First-principles data

Formula & System & Method & Remark & Result \\
\hline
chlorine incorporated in place of oxygen in the amorphous InGaZnO4 network & charge +1, as a chloride ion, with Cl bonded to Ga at 2.25 Å, Zn at 2.64 Å, Zn at 2.68 Å, In at 2.71 Å & r2SCAN & a learned potential made the glass & highest harmonic wavenumber of the defect's atoms, with the host held 302 cm-1; Bader charge of that Cl -0.65 e \\
Pca2₁ ZrO2 with 6.25% Si on the cation sites & fully relaxed, single Zr30Si2O64 SQS & HSE06 & the polar phase is strongly distorted & mean static permittivity (at fixed strain) 26.8; static permittivity along the long axis a (at fixed strain) 19.8; static permittivity along b (at fixed strain) 29.4; static permittivity along the polar axis c (at fixed strain) 31.2 \\
gaseous ZrCp2Et2 & - & PBE0-D3(BJ) & - & dipole moment 1.34 D; HOMO energy -6.32 eV; calculated HOMO-LUMO gap 5.18 eV; zero-point energy 780.6 kJ/mol; standard entropy at 298 K 532 J/(mol K); harmonic wavenumber of the strongest infrared band 819 cm-1 \\
O-site N in amorphous In-Zn mixed oxide ([In]:[Zn] = 1:1) & nearest neighbors of the original O atom: Zn (1.96 Å), In (2.09 Å), In (2.14 Å), Zn (2.22 Å) & HISS & a learned potential made the glass; not checked against measurements, and a related check on crystals missed; one site in one model; includes a lasting rearrangement of the glass & transition level below conduction band (+1/-1) 0.70 eV; transition level above valence band (+1/-1) 2.26 eV \\
aqueous equilibrium [Ge(OH)5]⁻ + C6H6O2 ⇌ [Ge(C6H4O2)(OH)3]⁻ + 2 H2O & ligand, in any protonation state: catecholate & r2SCAN-D4/SMD//B3LYP-D4 with no outer waters & not checked against measurements, and ωB97M-V/SMD's mean absolute error on binding constants is 8.1 log units & log10 of the equilibrium constant at 25 °C 8.7 \\
In-doped wurtzite GaN with In on 8.33% of cation sites & (0001) thin film under 0% biaxial strain, one quasirandom Ga44In4N48 supercell & r2SCAN+rVV10 & not checked against measurements & longitudinal sound speed along c at open circuit 7.89 km/s \\
single H substituting for one O in amorphous In–Ga oxide of composition In:Ga = 1:2 & -1 charge state, H–Ga bond lengths 1.68 Å and 1.72 Å, shortest H···O distance 2.47 Å & r2SCAN & a learned potential made the glass; this method's wavenumbers just missed their lab check & highest harmonic wavenumber of H 1724 cm-1; Bader charge of H -0.47 e \\
SiCl(CH3)3(ads) → Si(CH3)3(ads) + Cl(ads) on the Ir(111) surface & - & rev-vdW-DF2 & not checked against measurements & reaction energy (each species adsorbed separately) -0.70 eV \\
NH2/NH-terminated amorphous Si3N4 (4.3 NH2/nm², 4.3 NH/nm²) & reaction N-[C4H8O]* + Hf(OtBu)4 → N-Hf(OtBu)3* + [C4H8O]OtBu* (Hf(OtBu)4 = tetrakis(tert-butoxo)hafnium) at a full inhibitor layer of butanal (bound by butanal → C4H8O*; 0.9 per nm²), 1.16 nm² supercell & rev-vdW-DF2//r2SCAN+rVV10 & not checked against measurements; a higher saddle may lie on the way; an unconfirmed saddle; its edge-sharing tetrahedra may be unusually reactive; one patch of a glass that a learned potential made; the slab has a lower form & transition-state energy (relative to the separated reactants) 1.43 eV \\
Ge & interstitial Li (Li_i), 1×10²⁰ cm⁻³ of defects in the +1 charge state, neglecting phonon-carrier scattering & HSE06 (partly with r2SCAN force constants) + T-matrix and Boltzmann transport & the same calculation in r2SCAN missed its lab check on dopants that give free carriers & lattice thermal conductivity at 300 K (free paths limited by boundaries to 20 nm) 7.82 W/(m K); lattice thermal conductivity at 300 K (free paths limited by boundaries to 100 nm) 17.5 W/(m K); lattice thermal conductivity at 300 K (free paths limited by boundaries to 1000 nm) 33.9 W/(m K) \\
substitutional N at the S site in a freestanding 2H-WS2 monolayer under a tensile biaxial strain of 2% & - & dielectric-dependent range-separated hybrid r2SCAN & - & highest stable charge 1 e; lowest stable charge -1 e \\
gas-phase dissociative ionization e⁻ + LaCl2(OMe) → LaCl(OMe) + Cl⁺ + 2 e⁻ & - & r2SCAN-D4//ωB97X-D3(BJ) & not checked against measurements & thermochemical threshold energy at 0 K 18.30 eV \\
amorphous 1:1:2 indium-gallium-zinc oxide & O atom (bonded to 2 In and 1 Ga; 2.77 Å from the defect) at interstitial H (charge -1; as a hydroxyl; nearest metals Zn at 2.3 Å, In at 2.5 Å, In at 2.8 Å, Zn at 2.8 Å and Ga at 3.1 Å) & r2SCAN & such values missed their lab check; a learned potential made the glass; it may ionize in a larger cell; metals trap two of the electrons, and in HSE06 such forms are almost never as stable as charge +1; includes a lasting rearrangement of the glass & quadrupole coupling C_Q of ¹⁷O 4.32 MHz; field-gradient asymmetry η 0.57 \\
ligand substitution reaction [Fe(H2O)6]³⁺ + C6H5N3 → [Fe(C6H5N3)(H2O)5]³⁺ + H2O in water & ligand, in any protonation state: benzotriazole & PBE0-D3(BJ)/SMD//B3LYP-D4 with 12 explicit outer waters & the same calculation in ωB97M-V/SMD missed its lab check; the method's mean absolute error on like measurements is 2.2 log units & log10 of the binding constant at 25 °C 0.0 \\
gaseous GaCl2(OiPr) & name: dichloro(isopropoxo)gallium & r2SCAN-D4//ωB97X-D3(BJ) & not checked against measurements & vertical ionization energy 9.99 eV; vertical electron affinity 0.22 eV; adiabatic electron affinity 1.61 eV; anion vertical detachment energy 3.01 eV \\
aqueous Ge(OH)F2-OGe(OH)3 + HF2⁻ reaction (Ge–O cleavage, GeO2 cluster model) & explicit solvation by 3 further H2O, 1 mol dm⁻³ etchant, by an associative mechanism & LC-ωPBE-D3(BJ)/SMD//B3LYP-D4 & this method missed its lab check; the change with temperature is unreliable & log10 of the Eyring rate per bond in s⁻¹ (80 °C, 1 mol/L of etchant) 7.2 \\